Calculated properties

compound; system; theory; remark; lower limit of log10 of the uptake-rate ratio Ru(0001)/SiO₂ at 150 °C; upper bound for the uptake rate on Ru(0001) relative to that on SiO₂, as log10, at 150 °C
clean Ru(0001) vs. amorphous SiO₂ with 4.1 OH/nm²; "initial uptake of bis(acetylacetonato)dicarbonylruthenium after the inhibitor aniline (100 Pa; a layer with a one-molecule gap in each cell wherever it stays), p_precursor = 10 Pa"; transition-state theory on r²SCAN+rVV10 (no better than guessing on published processes); "this method missed its lab check on sticking probabilities; first steps on ideal surfaces, not a film's selectivity; one patch of a glass that a learned potential made; the limits are for a further step that takes 1 s or no time; the slab has a lower form; this approach missed its lab check on selectivity; uptake on Ru(0001) may be too high; uptake on SiO2 is rough"; 5.9; 11.0